First-principles data

compound, space group, case, functional, remark, result
bixbyite In2O3, Ia-3, "pair made of hydrogen at an interstitial site and a nitrogen atom occupying an oxygen lattice site (H(i)–N(O)), charge +1, spin 1/2, about C1 symmetry, nucleus: In with 4 O at 2.07 to 2.23 Å and 1 N at 2.15 Å, 2.15 Å from the atom with the most spin", HSE06, this charge is never the stable one, quadrupole coupling eQVzz/h of ¹¹⁵In 156 MHz; field-gradient asymmetry η 0.82; net spin on the atom (in its Voronoi cell) -0.008 electrons; net s spin on the atom (in its PAW sphere) -0.008 electrons; net p spin on the atom (in its PAW sphere) -0.008 electrons; net d spin on the atom (in its PAW sphere) 0.002 electrons
GaInO4Zn, P2/m, "gallium monovacancy (V(Ga)), Ga and Zn ordered in rows, charge -2, spin 1/2, about Cs symmetry, nucleus: In with 6 O at 2.10 to 2.25 Å, 3.49 Å from the atom with the most spin", r2SCAN on HSE06 geometries, "this charge is never the stable one; a lower, rearranged state exists; the state is in doubt", quadrupole coupling eQVzz/h of ¹¹⁵In 184 MHz; net spin on the atom (in its Voronoi cell) -0.001 electrons